First-principles data

Calculations on Ta₂Mo₅ in R-3m with DFT-r2SCAN yield a formation energy of -0.2 eV per atom.
With PET-OMat-S (machine-learned potential), we obtain for a (100) slab of YMn₂PN in Cmcm (7.1 Å thick film) a surface energy of 1.8 J/m².
With PET-OMat-S (machine-learned potential), we obtain for a (001) slab of KHSe₃ in P-1 (18.9 Å thick film) a surface energy of 0.1 J/m².
Calculations on a neutral Au vacancy in BaAu3Ga2 in P6/mmm (36-atom cell, from the pure elements) with r2SCAN+SOC (remark: doubtful: it includes the strain energy of another functional's geometry) yield a formation energy of 0.7 eV.